Computed values

crystal; case; method; remark; result
bare (010) surface of β-Ga2O3; reaction GaCl3(NMe3)* + 3 H* (on O) → Ga vacancy holding 3 H + GaCl3(NMe3)(g) at a top Ga atom (originally bonded to 3 O), 1.37 nm^2 surface supercell; HSE06-D3(BJ)//r2SCAN+rVV10; "not checked against measurements; a state may be metastable; the surface is metastable, as it has a lower form"; desorption energy of the etch product 2.92 eV
a-In-Zn-O (cation ratio In:Zn = 1:3); "In atom (bonded to 5 O; 3.65 Å from the defect) at an O vacancy (charge +2; the missing O was bonded to 1 In and 4 Zn; nearest metals Zn at 2.0 Å, Zn at 2.1 Å, Zn at 2.3 Å, In at 2.4 Å and Zn at 3.0 Å)"; DFT-r2SCAN; "such values missed their lab check, which had only other elements; a learned potential made the glass; includes a lasting rearrangement of the glass; the sign means little, as η is near 1"; "quadrupole coupling C_Q of ¹¹⁵In 127 MHz; field-gradient asymmetry η 0.93"
a-InGaZnO (In:Ga:Zn = 2:3:1); In atom (bonded to 6 O at 2.07 to 2.40 Å), pristine structure from quench run 3; DFT-r2SCAN; "such values missed their lab check, which had only other elements; a learned potential made the glass"; "quadrupole coupling C_Q of ¹¹⁵In -254 MHz; field-gradient asymmetry η 0.16"
Sn monomer on Cu(110); -; r2SCAN+rVV10; -; "distance to the nearest Cu atom (at the easiest hop's saddle) 2.47 Å; height above the clean surface's outermost atom (at the easiest hop's saddle) 1.44 Å; Bader charge (at the easiest hop's saddle) 0.27 e; magnitude of its Hirshfeld spin moment (at the easiest hop's saddle) 0.00 μB"
surface-hydroxylated m-HfO2(-111) (2.3 OH_t and 2.3 OH_br per nm²); C atom (bonded to O and 3 C) of intact adsorbed tBuOH, coverage = 0.76/nm2; HSE06 ΔSCF on r2SCAN+rVV10 geometries; its lab check passed, but had no case like this; core-level C 1s binding energy (from the vacuum level of the adsorbate-free surface, calibrated to one measured line) 292.01 eV
Al(C2H5)3* → Al(C2H5)2* + C2H5* step on a mixed Al/Rh-terminated RhAl(110) slab carrying 9.9 co-adsorbed F per nm²; cell cross-section 1.01 nm^2; harmonic transition-state theory on rev-vdW-DF2; "this method missed its lab check on clean surfaces' barriers; the layer has a lower arrangement that the search missed; the surface itself rearranges; counts from the reactant's rearranged layer; the top may be too high, as its layer is in a higher form than the reactant's; the search may have missed a lower arrangement of the layer; may include a further rebuilding of the surface; any barrier to entering the layer is left out; may be too fast, as any rise to the separated fragments isn't counted"; log10 of the reaction probability per collision from the gas (300 °C, if the layer doesn't block it) 0.0
reaction SiH4* + F* → SiH3* + HF* on Si-terminated MnP-type RhSi(011) (axes b < a < c) precovered with 10.1 F per nm²; cell cross-section 1.58 nm^2; optB88-vdW//rev-vdW-DF2; "the same calculation in rev-vdW-DF2 missed its lab check on clean surfaces' barriers; the surface itself rearranges; the layer rearranges into a lower form than its reference; an adsorbed state may be short-lived; it may split as it lands; the layer has a lower arrangement that the search missed; the barrier may be too high, as the path starts above the reactants' lowest state; may include a further rebuilding of the surface"; activation barrier from the separately adsorbed reactants 2.55 eV
MoO2(acac)2 adsorbed on Mo(321) precovered with 9.0 NH per nm²; 1.67 nm² cell, acac: acetylacetonate; optB88-vdW//rev-vdW-DF2; "the same calculation in rev-vdW-DF2 missed its lab check on clean surfaces; the layer rearranges into a higher form than its reference, and a lower one may exist; the search may have missed a lower arrangement of the layer"; adsorption energy (negative if bound) -3.88 eV
amorphous In-Ga-Zn oxide (In:Ga:Zn = 1:2:1); "Ga atom (with a share of the trapped electrons; neighbours O at 1.85, 1.92 and 1.97 Å; nearest metal Zn at 2.44 Å; 1.44 Å from the defect) at an O vacancy with one H 2.4 Å away (charge -1; as H on metal; the missing O was bonded to 3 Ga; the metals nearest to the vacant site are Ga at 1.4 Å, Zn at 2.0 Å, Ga at 2.3 Å, Zn at 3.0 Å and Ga at 3.2 Å)"; HSE06 on r2SCAN geometries; "such values missed their lab check; a learned potential made the glass; metals trap two of the electrons, and in HSE06 such forms are almost never as stable as charge +1"; "quadrupole coupling C_Q of ⁷¹Ga -31.1 MHz; field-gradient asymmetry η 0.32"
Si DB (N_3 back-bonds) with added O, Si3N4 on polar GaN, near-interface; 1.0 Å deep in a-Si3N4 on N-face GaN (000-1), interface 2; DFT-r2SCAN; "one site in one model; a metastable level in HSE06; a lower structure may be missing; the passivant also bonds to other atoms; its rebonding leaves an atom further out short of a bond; the same calculation in HSE06 missed its lab check"; transition level above valence band of GaN (+1/0) 2.15 eV
C diffusion along the (11-22)[1-100] symmetric tilt grain boundary in hcp Ru; -; RPBE; the same calculation in r2SCAN missed its lab check; "activation energy including any defect formation (along [1-100]) 1.74 eV; activation energy including any defect formation (along [11-2-3]) 1.49 eV; activation energy in the easiest direction minus the bulk's 0.09 eV; activation energy in the easiest direction minus the bulk's, plus the segregation energy -0.69 eV"
a-InGaZnO (In:Ga:Zn = 2:1:3); "Zn atom (bonded to 4 O; 3.71 Å from the defect) at interstitial H (charge -1; as H on metal; nearest metals Zn at 1.5 Å, Zn at 1.8 Å, Zn at 1.9 Å, Zn at 2.9 Å and Zn at 3.4 Å)"; LAK on r2SCAN geometries; "such values missed their lab check; a learned potential made the glass; usually not the lowest form at this charge; includes a lasting rearrangement of the glass"; quadrupole coupling C_Q of ⁶⁷Zn 10.2 MHz
elementary step SiHCl3* → SiHCl2* + Cl* on the Si-terminated (10-12) surface of NbSi2 at a preadsorbed Si coverage of 13.7 nm⁻²; cell cross-section 1.53 nm^2; r2SCAN+rVV10//rev-vdW-DF2; "the same calculation in rev-vdW-DF2 missed its lab check on clean surfaces' barriers; the layer has a lower arrangement that the search missed; the clean surface's value is doubtful; it binds differently on the clean surface"; energy of the transition state less that on the clean surface, both relative to the gas 0.72 eV
saturated AlN(10-10) with one Al–NH2 bond per topmost Al and one N–H bond per topmost N; "band of the torsion of NH2 bonded to Al (mixed with the wag of NH2 bonded to Al; rock of NH2 bonded to Al; one mode per cell) at the reacting site before the step N-H* + HfCl4 → N-HfCl3* + HCl, supercell cross-section 0.9 nm²"; r2SCAN+rVV10; less sure, as it couples to atoms that were held; share of the named motion in the band 35 %
MoO2Br2 adsorbed on the (110) facet of Mo5Si3 with Si as the terminating layer; -; rev-vdW-DF2; -; "zero-point energy change on adsorption 0.03 eV; net Bader charge on the adsorbate -2.43 e; work function change on adsorption (one adsorbate per 1.01 nm²) 0.06 eV; highest harmonic wavenumber of the adsorbate 658 cm-1"
bare Co(0001) slab; O atom (bonded to H and S) of intact adsorbed MeSO3H, coverage = 1.19/nm2; r2SCAN on r2SCAN+rVV10 geometries; at best metastable, as a reacted form is lower; "Bader charge of O (ground state) -1.32 e; Bader charge of O (with the core hole, counting its charge) -0.84 e; adsorbate's gain of Bader electrons with the core hole (which overstates the charge transfer) 0.49"